formula  space group  system  method  remark  result
MgCdCoAs2O8  P1  +1.6% biaxial strain in the (001) plane  r2SCANh  -  calculated band gap 2.68 eV
tetragonal Mg<sub>2</sub>Ti<sub>2</sub>Ir<sub>2</sub>InAl  P-4m2, #115  -  evGW0@r2SCAN  -  calculated direct gap E<sub>g</sub>,dir 1.377 eV; median ħω of optical transitions 3.016 eV
hexagonal HfPo  P6<sub>3</sub>/mmc, #194  -  HSE06  -  DOS within ~0.2 eV of E<sub>F</sub> 0.242 states/eV per atom
In6GaAlN8  P3m1  -  HSE06@PBE  -  calculated direct gap E<sub>g</sub>,dir 1.275 eV
orthorhombic C<sub>2</sub>H<sub>6</sub>Br<sub>5</sub>SeTa  Cmc2<sub>1</sub>, #36  -  vdW-DF-cx  -  atomic volume 18.9 Å3/atom
cubic Mg<sub>2</sub>Pd  Fm-3m, #225  -  LDA  -  second-order elastic constant C<sub>44</sub> 16.33 GPa; ν<sub>VRH</sub> 0.353; longitudinal sound speed in the polycrystalline material 4.634 km/s; isotropic aggregate V<sub>S</sub> 2.211 km/s; Debye temperature from elastic wave velocities 273.9 K
tetragonal Ti<sub>3</sub>MnPd<sub>4</sub>  P4/mmm, #123  ε<sub>biax</sub> = -2.4% in the (001) plane  PBEsol  -  DOS within ~0.2 eV of E<sub>F</sub> 0.647 states/eV per atom; energy difference ΔE with respect to the unstrained lattice 7.553 meV per atom; average in-plane normal stress (+ tensile, − compressive) -2.997 GPa
rhombohedral Au<sub>2</sub>AlInO<sub>4</sub>  R-3m, #166  keeping the Au<sub>2</sub>AlGaO<sub>4</sub> lattice  PET-OMat-S (machine-learned potential)  -  K<sub>0</sub> 208 GPa
monoclinic Ga<sub>4</sub>N<sub>3</sub>P  Cm, #8  -  RPA@r2SCAN  -  E<sub>form</sub> -0.38 eV/atom
monoclinic C<sub>3</sub>H<sub>2</sub>F<sub>6</sub>O<sub>4</sub>S<sub>2</sub>  P2<sub>1</sub>, #4  external pressure of 4 GPa  LDA  -  calculated band gap 5.34 eV
hexagonal GeHBr<sub>3</sub>  P6<sub>3</sub>, #173  -  LDA  -  m<sub>e</sub>* 0.78 m_0
monoclinic NiAg<sub>5</sub>In<sub>4</sub>  C2/m, #12  ε<sub>biax</sub> = +2.4% in the (001) plane  HSEsol  -  calculated band gap 0.00 eV
tetragonal MnAl (manganese aluminum)  P4/mmm, #123  uniaxially strained by +3% along [110]  PET-OMat-S (machine-learned potential)  -  energy difference ΔE with respect to the unstrained lattice 5.527 meV per atom; stress along the uniaxial loading direction (positive for tension) 4.645 GPa
cubic Rh<sub>7</sub>Ag  Fm-3m, #225  -  MS-PBEl  -  E<sub>form</sub> 0.16 eV/atom
hexagonal tantalum disilicide  -  +2% strain along [11-20], no Poisson relaxation  mTASK  -  DOS within ~0.2 eV of E<sub>F</sub> 0.298 states/eV per atom
RbAgSiBr6  P312  -  PBEsol  -  atomic volume 33.8 Å3/atom
monoclinic C<sub>10</sub>H<sub>2</sub>Cl<sub>2</sub>O<sub>2</sub>S<sub>2</sub>  C2/c, #15  -  rVV10  doubtful  m<sub>e</sub>* 3.64 m_0
tetragonal Tl<sub>4</sub>CdHgSi<sub>2</sub>Se<sub>8</sub>  P-42m, #111  -  r2SCAN  -  strong optical absorption onset E<sub>onset</sub> at 10 μm⁻¹ 2.225 eV; spectral reflectance at 589 nm 30.98 %; optical constant n at 589 nm 3.477; optical constant n at 193 nm 1.691; imaginary refractive index (193 nm) 1.981
Mn2Fe4PtNi5  Pmm2  -  PBEsol  -  D<sub>calc</sub> 10.09 g/cm3; average nearest-neighbor distance ⟨d<sub>NN</sub>⟩ 2.446 Å; a-axis length 2.532 Å; unit cell dimension b 3.542 Å; unit cell dimension c 15.08 Å; mean Pt-site bond distance (CN = 12) 2.596 Å
CrB-type niobium monoboride  -  ε<sub>biax</sub> = +2% in the (010) plane  r2SCAN  -  spectral reflectance at 589 nm 52.77 %; optical constant n at 589 nm 3.163; imaginary refractive index (589 nm) 3.076; optical constant n at 193 nm 2.001; imaginary refractive index (193 nm) 2.206
Cd2Hg3S2Te3  Imm2  at 6 GPa  GAM  -  DOS within ~0.2 eV of E<sub>F</sub> 0.358 states/eV per atom
monoclinic AuCoS<sub>2</sub>  P2/c, #13  -  r2SCAN  -  calculated band gap 0.17 eV
CsKNaAs  P-3m1  -  LDA  -  E<sub>form</sub> -0.52 eV/atom
Pt3Ni3Cd2  Pmmm  no spin  PBEsol  -  DOS within ~0.2 eV of E<sub>F</sub> 1.266 states/eV per atom; total energy relative to the FM-initialised calculation 18.44 meV per Ni atom